TaVC2 (P4/mmm, tetragonal), neutral vanadium-on-Ta antisite defect, 32-atom cell, from the pure elements | MACE-MPA-0 (machine-learned potential) | ΔEf 0.8 eV